Calculated properties

DFT (r2SCAN) predicts that Na₃LiCl₄ (Pm-3m) (remark: doubtful: the cell and its end members may not have kept one structure) has an energy relative to the composition-weighted average of NaCl and LiCl in their Fm-3m forms of 23.23 meV per atom.